| crystal | symmetry | case | theory | remark | result |
|---|---|---|---|---|---|
| AB-type thermal ALD of CoSi2 (A = Co(acac)2, B = SiH3CH3) on the Co,Si-terminated CoSi2(110) surface | - | doses: 10 Pa for 2 s then 100 Pa for 10 s, with 5 s purges, acac: acetylacetonate | a mean-field microkinetic model on rev-vdW-DF2 (worse than guessing on published processes) | this model missed its lab check; the model has no sink for the precursor's carbon, so any that stays limits growth; no growth of CoSi2, with solid C favoured; that may be false, as this functional puts deposition too far uphill | net growth per cycle (GPC) of Co at 400 °C 0.00 atoms/nm²; net growth per cycle (GPC) of Si at 400 °C 0.00 atoms/nm² |
| a shorted capacitor of polar (Pca21) Hf0.5Zr0.5O2 (111) between Ir(111) electrodes | - | 6 cation planes thick, ordered alloy, fcc Ir strained to fit the film, abrupt single-domain model, polarization counted from cubic fluorite, with 1/2 O added and 1/2 H added for each outermost cation at its top interface, polarized away from the top interface | PBEsol on r²SCAN+rVV10 geometries | not checked against measurements | normal component of the electric field within the film (negative if directed against the polarisation) -1.5 MV/cm |
| hydroxylated monoclinic HfO2(-111), with 2.3 terminal OH and 2.3 bridging OH per nm² | - | C atom (in C4H11O3Si; bonded to 3 H and C; one of 2 alike) of the adsorbed product of the step O-Si(OEt)3* + H2O → O-Si(OH)(OEt)2* + EtOH (earlier: Si(OEt)4 binds at O-H and loses OEt as EtOH), coverage 0.76 per nm² | HSE06 ΔSCF on r²SCAN+rVV10 geometries | its lab check passed, but had no case like this; the product may have lower forms | BE(C 1s) relative to E_vac of the surface prior to adsorption (single-line experimental calibration) 289.72 eV |
| Ga substituting for W in amorphous W2C | - | mean value over the sites sampled | r2SCAN | not checked against measurements; a learned potential made the glass; only 1 site gave a value; sites were chosen for an easy hop of the host's atom | impurity–vacancy binding energy with a neighboring V_W (positive values mean attraction) -1.27 eV; Em into a neighbouring V_W 0.79 eV; activation energy of the vacancy hop relative to that of W itself (difference in barriers minus vacancy binding) 1.04 eV |
| IrO2 | P42/mnm, #136 | diffusion of interstitial Fe | r2SCAN | - | Bader charge on Fe at the saddle point 1.46 e; transition-state iron magnetic moment 3.54 μB; saddle-point relaxation volume 10.6 Å³; shortest Fe-O interatomic distance at the saddle point 1.91 Å; shortest Fe-Ir interatomic distance at the saddle point 2.42 Å |
| hexagonal BN | - | antisite B on the N sublattice next to the N vacancy, at the measured lattice, charge 0, spin 1/2, about Cs symmetry, nucleus: B with 2 N at 1.44 to 1.47 Å and 1 B at 1.63 Å, 1.63 Å from the atom with the most spin | HSE06 | in a test radical the isotropic part was over 25% off the all-electron value | smallest-magnitude ¹¹B A-tensor principal component -6.11 MHz; ¹¹B principal hyperfine component A2 (intermediate in magnitude) -14.6 MHz; largest-magnitude principal value of A(¹¹B) -16.6 MHz; part of the ¹¹B hyperfine constant a_iso due to core-electron spin polarization -3.32 MHz |
| the reaction BH3* → BH2* + H* on Mo(110) precovered with 6.2 I per nm² | - | 1.12 nm² cell | r²SCAN+rVV10//rev-vdW-DF2 | the same calculation in rev-vdW-DF2 missed its lab check on clean surfaces' barriers | activation energy from the adsorbed reactant 0.08 eV; activation barrier for the back reaction starting from separately adsorbed products 0.53 eV; coverage-induced shift of the transition-state energy from its clean-surface value, both relative to the gas phase 0.78 eV |
| amorphous indium gallium zinc oxide with an atomic ratio of In:Ga:Zn = 1:2:1 | - | H atom (neighbours Ga at 1.66 Å (which has 4 O), Ga at 1.75 Å (4 O); nearest O at 2.35 and 2.40 Å) at an O vacancy with one H 3.9 Å away (charge -1; as H on metal; the missing O was bonded to 1 In, 2 Ga and 1 Zn; the metals nearest to the vacant site are Ga at 1.8 Å, In at 2.0 Å, In at 2.2 Å, Zn at 2.5 Å and In at 3.2 Å) | r2SCAN | such values missed their lab check, which had only other elements; a learned potential made the glass; the structure isn't a minimum in HSE06; metals trap two of the electrons, and in HSE06 such forms are almost never as stable as charge +1 | ²H quadrupolar coupling constant (C_Q) 0.089 MHz; electric field gradient asymmetry parameter 0.12 |
| polar orthorhombic ZrO2 (space group Pca2_1) with 6.25% of the cations replaced by La and 6.25% by Nb | - | (001) film with εxx = εyy = -2% in the film plane, one Zr28La2Nb2O64 SQS supercell, all polar units switched together via the tetragonal phase | HSE06 on r²SCAN+rVV10 geometries | - | calculated band gap Eg (at the transition state) 4.80 eV |
| amorphous In2O3 | - | In atom (bonded to 6 O; 3.81 Å from the defect) at interstitial H (charge +1; as a hydroxyl; nearest metals In at 2.4 Å, In at 2.7 Å, In at 2.8 Å, In at 2.9 Å and In at 3.7 Å) | HSE06 on r²SCAN geometries | such values missed their lab check, which had only other elements; a learned potential made the glass | indium-115 quadrupolar coupling C_Q 176 MHz |
| bare β-Si3N4(0001) | - | F atom (bonded to Si of the surface) of reacted SiF4 (split into F3Si (on N and Si) and F (on Si)), coverage 0.67 per nm² | PBEsol ΔSCF on r²SCAN+rVV10 geometries | its lab check passed, but had no case like this; the surface is metastable, as it has a lower form; other products may be lower | BE(F 1s) relative to E_vac of the surface prior to adsorption (single-line experimental calibration) 691.82 eV |
| the reaction Rh(MeCp)* → Rh(cyclo[C(CH2)CHCHCHCH])* + H* on Rh(100) | - | - | harmonic transition-state theory on rev-vdW-DF2 | this method missed its lab check on barriers; a ligand is bound by another atom than usual; an adsorbate's ring lies on the surface, and has nearly left its metal; the barrier may be too low, as DFT didn't follow the whole path | log10(k1/s⁻¹), forward step, T = 200 °C 9.2; log10(k1/s⁻¹), forward step, T = 300 °C 9.9; log10(k1/s⁻¹), forward step, T = 400 °C 10.4 |